HfZr₃C (Pm3̄m, no. 221) by MACE-MPA-0 (machine-learned potential) → compression modulus 118 GPa